MgO₂Zn(100) surface (C2/m), slab thickness = 19.3 Å
functional: DFT (PBE)
conduction band minimum below the vacuum level: 3.00 eV

Ba₂LaNbO₆(010) surface (C2/m), slab thickness = 9.2 Å
functional: DFT (PBEsol)
conduction band minimum below the vacuum level: 2.49 eV

CdZnO2 (R3m), (11-20) surface, 3.4 Å film
functional: DFT (PBEsol)
conduction band minimum below the vacuum level: 3.83 eV

beta-bismuth(III) fluoride(010) surface, slab thickness = 10.8 Å
functional: PBE+D3
conduction band minimum below the vacuum level: 3.95 eV

BRbSe₃(010) surface (P2₁/c), slab thickness = 18.4 Å
functional: revPBE+D3(BJ)
conduction band minimum below the vacuum level: 1.98 eV

MgZnTe2 (P3m1), (11-20) surface, 4.4 Å film
functional: HSE06@PBE
conduction band minimum below the vacuum level: 2.72 eV

rock-salt zinc monoxide(001) surface (Fm-3m), slab thickness = 8.5 Å
functional: DFT (PBEsol)
conduction band minimum below the vacuum level: 4.43 eV
experiment: ZnO (P63mc): electron affinity = 4.3 eV (n-type)

bismuth sulphide (R-3m), sheet, 2-layer slab
functional: r²SCAN+rVV10
conduction band minimum below the vacuum level: 5.27 eV

Sb₂Se₂Te (R3m), sheet, thickness 1 layer
functional: DFT-LDA
remark: doubtful
conduction band minimum below the vacuum level: 5.01 eV

Ga3AsSb2 (I-4m2), (100) surface, 6.3 Å film
functional: DFT (r2SCAN)
conduction band minimum below the vacuum level: 4.61 eV

cubic barium difluoride(111) surface (Fm-3m), slab thickness = 10.9 Å
functional: DFT-LDA
conduction band minimum below the vacuum level: 1.59 eV

Hf3SSe5 (Cm), sheet, 3 layers
functional: r²SCAN+D3(BJ)
remark: doubtful
conduction band minimum below the vacuum level: 4.98 eV

clausthalite (lead monoselenide), (110)-oriented surface, slab thickness = 4.4 Å
functional: rSCAN
conduction band minimum below the vacuum level: 3.24 eV
experiment: PbSe (Fm-3m): electron affinity = 4.2 eV

GaInN₂(11-20) surface (P3m1), slab thickness = 10.1 Å
functional: HSE06@PBE
conduction band minimum below the vacuum level: 4.44 eV

Zn3GeO4 (R3m), (11-20) surface, 5.1 Å film
functional: DFT (PBE)
conduction band minimum below the vacuum level: 4.36 eV

Br₃F₃Sc₂ (R3), sheet, 3-layer slab
functional: PBE0+D3(BJ)
remark: doubtful
conduction band minimum below the vacuum level: 2.05 eV